Computed values

OH-terminated amorphous SiO2 (4.1 OH nm⁻²), inhibitor layer of CF3C2H4SH (bound by CF3C2H4SH + OH* → C3H4SF3* + H2O), 1.45 nm² cell by ωB97M-V//r²SCAN+rVV10 (remark: r2SCAN+rVV10 missed its lab check on layers' densities and losses; one patch of a glass that a learned potential made; the full layer is unfavourable at 200 °C and 100 Pa; the slab has a lower form; this layer may not form) → saturation coverage (until sites run out or further molecules gain over 0.6 eV less than the first) 3.4 molecules per nm²